[DFT-r2SCAN] AlTi (P4/mmm), orientations given relative to the four-atom cell axes (remark: not checked against measurements): bulk ballistic conductance per area at 300 K (along [110]) = 0.841 ×10¹⁵ S/m²
[DFT-r2SCAN] Rh (Fm-3m) (remark: not checked against measurements): bulk ballistic conductance per area at 300 K (along [10-1]) = 2.31 ×10¹⁵ S/m²
[DFT-r2SCAN] TiN (Fm-3m) (remark: not checked against measurements): bulk ballistic conductance per area at 300 K (along [1-10]) = 1.26 ×10¹⁵ S/m²
[RPBE on rescaled r2SCAN geometries] CoSi2 (Fm-3m) (remark: not checked against measurements): bulk ballistic conductance per area at 300 K (along [1-21]) = 0.798 ×10¹⁵ S/m²
[PBEsol on rescaled r2SCAN geometries] Ir (Fm-3m) (remark: not checked against measurements): bulk ballistic conductance per area at 300 K (along [001]) = 2.06 ×10¹⁵ S/m²
[PBEsol on rescaled r2SCAN geometries] NbP (I41md) (remark: not checked against measurements): bulk ballistic conductance per area at 300 K (along [010]) = 0.0645 ×10¹⁵ S/m²
[PBEsol on rescaled r2SCAN geometries] W (Im-3m) (remark: not checked against measurements): bulk ballistic conductance per area at 300 K (along [001]) = 0.989 ×10¹⁵ S/m²
[PBEsol + non-self-consistent spin-orbit coupling on rescaled r2SCAN geometries] TaAs (I41md) (remark: not checked against measurements): bulk ballistic conductance per area at 300 K (along [11-1]) = 0.0232 ×10¹⁵ S/m²
[PBEsol + non-self-consistent spin-orbit coupling] Pt (Fm-3m) (remark: not checked against measurements): bulk ballistic conductance per area at 300 K (along [011]) = 1.76 ×10¹⁵ S/m²
[PBEsol + non-self-consistent spin-orbit coupling on rescaled r2SCAN geometries] Nb (Im-3m) (remark: not checked against measurements): bulk ballistic conductance per area at 300 K (along [1-21]) = 1.92 ×10¹⁵ S/m²
[RPBE on rescaled PBEsol geometries] AlCo (Pm-3m) (remark: not checked against measurements): bulk ballistic conductance per area at 300 K (along [010]) = 0.467 ×10¹⁵ S/m²
[PBEsol on rescaled r2SCAN geometries] ZrN (Fm-3m) (remark: not checked against measurements): bulk ballistic conductance per area at 300 K (along [100]) = 1.06 ×10¹⁵ S/m²